With r2SCAN meta-GGA, we obtain for wurtzite gallium arsenide (P6_3mc) a modulus of rigidity (Hill average) of 46.48 GPa, an E_Hill of 115.3 GPa, an elastic stiffness coefficient c11 of 142.3 GPa, an elastic stiffness coefficient c12 of 47.49 GPa and an elastic stiffness coefficient c13 of 30.52 GPa. Experiment gives GaAs (F-43m) a Young's modulus of 116 GPa. Experiment gives GaAs (zincblende, F-43m) a shear modulus of 48.8 GPa (isotropic polycrystal average).
Calculations on GeSi2Sn (Pm) (+4.5% biaxial strain in the (010) plane) with r2SCAN meta-GGA (remark: without LO-TO splitting) yield a top zone-centre optical mode of 411 cm-1.
Calculations on O6PbSrTi2 (P4/mmm) (-1% biaxial strain in the (001) plane) with MACE-MPA-0+D3(BJ) (machine-learned potential) yield a strain energy Es of 2.756 meV atom⁻¹ and a direction-averaged in-plane stress σip (positive for tension) of -3.710 GPa.
With DFT (PBE), we obtain for Cu2GaAlO4 (C2/m) a low-frequency dielectric constant of 10.1.
Calculations on Cu2Ge2Sr (I4/mmm) with WC yield a ΔEf of -0.41 eV/atom.
Calculations on N3Nb2Ti (P4/mmm) (+3.38% shear strain between [110] and [001]) with DFT (PBEsol) yield a mean distance to the closest neighbouring atom of 2.140 Å, a smallest first-neighbour distance of titanium of 2.129 Å and a largest Ti–ligand distance in the first coordination shell of 2.166 Å.
With PET-OMat-S (machine-learned potential), we obtain for HfMoN2 (P-3m1) (P-3m1 order with 8% unlike pairs) an aggregate shear-wave velocity VS of 3.545 km/s and a Debye temperature ΘD from the average sound velocity of 527.3 K.
With r2SCAN meta-GGA, we obtain for Al3B5N8 (Pmm2) (at 1 GPa) (remark: doubtful) a hole effective mass (harmonic mean over directions) of 1.253 m0.